{"formula": "reaction SiHCl2* → SiCl2* + H* on Si-terminated ZrSi2(021) (axes c < a < b)", "xc": "harmonic transition-state theory on r2SCAN+rVV10//rev-vdW-DF2", "remark": "the same calculation in rev-vdW-DF2 missed its lab check on barriers; the barrier may be too low, as DFT didn't follow the whole path", "log10 of the forward rate coefficient in s⁻¹ at 200 °C": 8.3, "log10 of the forward rate coefficient in s⁻¹ at 300 °C": 9.1, "log10 of the forward rate coefficient in s⁻¹ at 400 °C": 9.7, "300 °C reverse rate constant per site at unit coverages, log10(k/s⁻¹)": 4.8}
{"formula": "the reaction CH3C(CH)CH2* → CH3C(CH)CH* + H* on Mo(110)", "xc": "rev-vdW-DF2", "TS C···H distance (bond cleavage) [Å]": 1.54, "TS imaginary mode frequency with a frozen slab (absolute value) [1/cm]": 1070, "net Bader charge of the adsorbate at the transition state [e]": -1.25, "zero-point vibrational energy correction to the forward reaction barrier [eV]": -0.14}
{"formula": "gaseous Ru(allyl)(cod)⁺", "case": "singlet, cation of: (allyl)(1,5-cyclooctadiene)ruthenium", "xc": "PBE0-D3(BJ)//ωB97X-D3(BJ)", "triplet energy relative to the singlet (without ZPE) [eV]": 0.25}
{"formula": "interstitial H in amorphous In-Ga oxide (In:Ga = 3:1)", "case": "180-atom sample no. 6", "xc": "HSE06 + transition-state theory with r2SCAN prefactors", "remark": "a learned potential made the glass; the activation energy is too high, to judge by measurements", "defect diffusivity at 100 °C in charge state +1, as log10(D in cm²/s)": -15.1, "defect diffusivity at 200 °C in charge state +1, as log10(D in cm²/s)": -12.5, "defect diffusivity at 300 °C in charge state +1, as log10(D in cm²/s)": -10.8, "defect diffusivity at 400 °C in charge state +1, as log10(D in cm²/s)": -9.6}
{"formula": "F-covered amorphous HfO2 (6.7 F atoms/nm²)", "case": "reaction Hf* + F* + Si(CH3)3(OCH3)(g) → Hf(OCH3)* + SiF(CH3)3(g) at a top Hf atom (originally bonded to 5 F and 1 O), 1.19 nm² cell", "xc": "r2SCAN+rVV10", "remark": "not checked against measurements; one patch of a glass that a learned potential made; the surface is metastable, as it has a lower form", "reaction energy for uptake of the ligand [eV]": -0.50}
{"formula": "shandite-type In2Rh3S2", "case": "r2SCAN structure", "xc": "r2SCAN", "⟨vF⟩ [×10⁵ m/s]": 3.84}
{"formula": "aqueous half-reaction [Au(H2O)4]³⁺ + 2 e⁻ ⇌ [Au(H2O)2]⁺ + 2 H2O", "xc": "ωB97M-V/SMD//B3LYP-D4 with 12 explicit outer waters plus a DLPNO-CCSD(T) correction found without them", "remark": "the method's mean absolute error on like measurements is 0.09 V", "standard reduction potential vs. SHE [V]": 1.51}
{"formula": "gas-phase reaction Nb(OH)5 → Nb(OH)4 + OH", "xc": "a collision-limit estimate on ωB97M-V//PBE0-D3(BJ)", "remark": "not checked against measurements", "upper-limit estimate of log10(k∞ / s⁻¹) at T = 200 °C": -26.0, "upper-limit estimate of log10(k∞ / s⁻¹) at T = 300 °C": -18.3, "upper-limit estimate of log10(k∞ / s⁻¹) at T = 400 °C": -12.9}
{"formula": "reaction [TiCl(OH)(H2O)4]²⁺ ⇌ [TiOCl(H2O)4]⁺ + H⁺ in aqueous solution", "xc": "ωB97M-V/SMD//B3LYP-D4 with 12 explicit outer waters", "remark": "this method missed its lab check; the method's mean absolute error on like measurements is 1.6 log units", "ionisation constant pKa at 25 °C": -2.7, "standard free energy of reaction (ΔG°_r, 25 °C) [kJ mol⁻¹]": -15.4}
{"formula": "3-layer stack of α-In2Se3 (fourfold side down) in AbBcA BcCaB CaAbC stacking", "case": "sites lettered from the bottom, anions in capitals", "xc": "r2SCAN+rVV10", "remark": "not checked against measurements", "magnitude of the electrostatic potential step across a lone α-In2Se3 layer on this lattice [V]": 1.364}
{"formula": "gas-phase dissociative ionization e⁻ + iBu → CH3CH(CH)CH3 + H⁺ + 2 e⁻", "case": "parent molecule: isobutyl radical", "xc": "ωB97M-V//ωB97X-D3(BJ)", "remark": "not checked against measurements", "thermochemical threshold Eth(0 K) [eV]": 18.06}
{"formula": "α-quartz silica", "sg": "P3221, No. 154", "case": "complex formed by C replacing Si and C replacing Si, charge +1, C1 symmetry, local vibrational mode: the 2nd highest of 5", "xc": "r2SCAN", "remark": "its lab check passed, but had no case like this", "harmonic isotopic shift Δν of the doubly labelled ¹³C₂ defect relative to the ¹²C₂ defect [1/cm]": -40.1, "change in harmonic vibrational frequency on ¹⁸O labelling of one ¹⁶O lying 1.27 Å from the C of the defect [1/cm]": -16.0}
{"formula": "otherwise clean GaAs(001)-c(4×4)α", "case": "reaction H* + H* → H2(g) (recombinative desorption) at the two atoms of one dimer (Ga-H and As-H), the dimer is the middle one of its block, 1.28 nm² cell", "xc": "transition-state theory on r2SCAN+rVV10", "remark": "this method missed its lab check on barriers; the surface rearranged as it relaxed", "base-10 logarithm of the barrier-crossing rate constant in s⁻¹ at 400 °C": 3.8, "base-10 logarithm of the barrier-crossing rate constant in s⁻¹ at 550 °C": 5.5, "base-10 logarithm of the barrier-crossing rate constant in s⁻¹ at 700 °C": 6.7}
{"formula": "amorphous 1:3:6 indium-gallium-zinc oxide", "case": "O atom (neighbours Ga at 1.83 Å (which has 4 O), Zn at 1.96 Å (4 O), In at 2.24 Å (6 O)), defect-free, quenched sample 4, rearranged to a lower form, 1 eV broadening, energy scale calibrated to ZnO's measured peak", "xc": "r2SCAN with a full core hole", "remark": "such values missed their lab check; a learned potential made the glass", "E_onset (O K-edge, σ = 0.25 Mb) [eV]": 531.68, "O K-edge absorption centroid position in the 528–548 eV window [eV]": 538.66, "1st peak energy in O K-XANES (of 4 peaks) [eV]": 532.9, "absorption peak position E_peak at the O K edge (peak 2 of 4) [eV]": 539.2, "energy of the 3rd of 4 peaks in the O K-edge XAS spectrum [eV]": 545.2, "energy of the 4th of 4 peaks in the oxygen K-edge X-ray absorption spectrum [eV]": 547.3}
{"formula": "the aqueous cleavage of the Ge-Si bond of Ge(SiH3)(OH)2-SiH3 (a cluster model of SiGe) by F⁻", "case": "4 further explicit waters, etchant at 1 mol/L, associative path", "xc": "r2SCAN-D4/SMD//B3LYP-D4", "remark": "this method missed its lab check; the change with temperature is unreliable; ωB97M-V's barriers for Ge and SiGe are far above those from measured etch rates", "lg(k/s⁻¹) per bond from Eyring theory at 80 °C and c(etchant) = 1 mol/L": -5.9}
{"formula": "tantalum", "sg": "Im-3m, No. 229", "case": "unsupported (111) film with a thickness of 1.15 nm, made, 12 atomic layers, 300 K, current along [1-21]", "xc": "PBEsol on rescaled r2SCAN geometries", "remark": "not checked against measurements; functionals differ widely on its moments", "ballistic Landauer conductance per width [G₀/nm]": 8.96, "Sharvin conductance per unit cross section GSh/A [×10¹⁵ S/m²]": 0.610, "specific ballistic conductance (G/A) divided by its bulk value": 0.338, "σ/σ_bulk (same constant τ)": 0.117}
{"formula": "wurtzite-structure ZnO with 16.7% of its cation sites occupied by Sr", "case": "stress-free, one quasi-random Zn40Sr8O48 cell, uniform polarization reversal through the layered hexagonal structure", "xc": "r2SCAN+rVV10", "cell volume per cation at the saddle point [Å3]": 24.90, "c/a ratio at the saddle point": 1.318, "calculated bandgap energy (at the transition state) [eV]": 1.6}
{"formula": "freestanding ZrO2 membrane with (011) faces and 8 cation layers, derived from the polar oIII polymorph (Pca2_1)", "case": "polar axis c, with 3 HF taken up on each face per 38 Å² cell", "xc": "PBEsol on r2SCAN+rVV10 geometries", "remark": "not checked against measurements; includes the effect of the field from its faces' net charge", "surface excess energy per unit area relative to the parent crystal and gaseous HF at 0 K, averaged over both sides [J/m²]": -0.735, "excess energy over the bulk monoclinic (P21/c) polymorph and free HF molecules at 0 K [meV per cation]": -164.6}
{"formula": "organosilicate glass (SiCOH) with one methyl group to three Si (modelled as Si30C10O55H30)", "case": "one NO molecule, at one cell's bottleneck, centred 1.8 Å from the nearest atom of the undisturbed glass, closest contact O to H 2.44 Å, at the transition state", "xc": "r2SCAN+rVV10", "remark": "the glass is a bond-switching model; the search can miss sites where the gas takes an electron or reacts; the top is approximate, as no saddle converged", "QTAIM charge of the molecule [e]": -0.01, "molecular spin moment ratio μ_mol/μ_free": 0.99, "separation of the bonded atoms in the molecule [Å]": 1.165, "largest shift in position of a host atom [Å]": 1.11, "strain energy E_strain of the host glass [eV]": 0.11}
{"formula": "low-density amorphous InGaZnO4 (4.75 g/cm³)", "case": "Zn atom (bonded to 4 O; 3.54 Å from the defect) at an O vacancy (charge 0; the missing O was bonded to 1 In, 1 Ga and 1 Zn; nearest metals In at 1.5 Å, Zn at 1.7 Å, Ga at 2.7 Å, Zn at 2.9 Å and Zn at 3.5 Å)", "xc": "r2SCAN", "remark": "not checked against measurements; a learned potential made the glass; includes a lasting rearrangement of the glass; with the core hole its sign may differ", "initial-state contribution to the Zn 1s binding energy shift from the average over Zn atoms in the defect-free film [eV]": 0.33, "ΔEB(Zn 1s, initial state) with respect to the same site in the defect-free cell [eV]": -0.20}
{"formula": "Cl in fcc Cu (at the Σ3 (112)[1-10] STGB)", "case": "1.6 solute atoms per nm²", "xc": "PBEsol", "remark": "the same calculation in r2SCAN missed its lab check", "ΔE_seg of the lowest-energy segregation site vs. the most stable bulk Cu site (negative = favourable) [eV]": -0.52}
{"formula": "wurtzite-structure Al0.75Sc0.25N with 2.08% of its cation sites occupied by La", "case": "stress-free, one quasi-random Al35Sc12LaN48 cell", "xc": "HSE06", "remark": "not checked against measurements", "cell parameter a [Å]": 3.236, "unit-cell dimension along the c axis [Å]": 5.030}
{"formula": "amorphous 10:1:1 indium-gallium-zinc oxide", "case": "In atom (bonded to 6 O; 2.89 Å from the defect) at interstitial H (charge -1; as a hydroxyl; nearest metals In at 2.4 Å, In at 2.5 Å, In at 2.6 Å, In at 2.9 Å and In at 3.1 Å)", "xc": "r2SCAN", "remark": "such values missed their lab check, which had only other elements; a learned potential made the glass; it may ionize in a larger cell; metals trap two of the electrons, and in HSE06 such forms are almost never as stable as charge +1", "¹¹⁵In quadrupolar coupling constant C_Q [MHz]": 196, "EFG asymmetry parameter η": 0.88}
{"formula": "pyrite platinum diphosphide", "xc": "optB88-vdW//rev-vdW-DF2", "remark": "not checked against measurements", "ΔGf at T = 200 °C (harmonic, reference states: solid Pt, black P) [eV atom⁻¹]": -0.644, "ΔGf at T = 300 °C (harmonic, reference states: solid Pt, black P) [eV atom⁻¹]": -0.636, "ΔGf at T = 400 °C (harmonic, reference states: solid Pt, black P) [eV atom⁻¹]": -0.627}